First-principles data

compound	symmetry	method	result
orthorhombic TlFe2Se2	Cmcm, #63	r2SCAN	D_calc 7.22 g/cm³; signed distance to the hull of all other phases (positive above) 28 meV atom⁻¹; cohesive energy per atom 3.66 eV atom⁻¹
MgAl2O4 spinel	Fd-3m	DD-r²SCANH	Eg^dir − Eg (DD-r2SCANH) 0.01 eV
monoclinic Li4Cr5Ti3O16	P2, #3	r²SCAN+U	D_calc 4.01 g/cm³; signed distance to the hull of all other phases (positive above) 6 meV atom⁻¹
orthorhombic Ca3MgO4	Cmmm, #65	r²SCAN0	high-frequency relative permittivity 3.19; frequency of the softest optical mode at the Brillouin-zone center 133 cm-1; highest zone-centre vibrational frequency including the LO shift 632 cm-1
La2Si3O9	P63/m	r²SCAN, from the elastic constants	vL (polycrystal) 4.96 km/s; vt (polycrystal) 2.77 km/s; ΘD (elastic) 376 K
orthorhombic BaAu3Cd2	Pnma, #62	r2SCAN	min. optical phonon freq. 23 cm-1; maximum zone-center phonon frequency without the nonanalytic correction 182 cm-1; frequency ω for in-phase motion of barium and its periodic copies 67.9 cm-1
HgSb2	P-3m1	phonons alone in PBEsol, at 300 K, with spin-orbit coupling	phonon contribution to the electrical resistivity at 300 K, including spin-orbit effects 22.80 uOhm cm; electronic mean free path ℓ at T = 300 K with spin–orbit interaction 7.5 nm
orthorhombic Mn3Pt5	Cmmm, #65	r²SCAN+DMFT at 600 K with a fixed double counting, paramagnetic, from the conductivity under 0.5 eV	DMFT plasma frequency from the optical conductivity below 0.5 eV 4.85 eV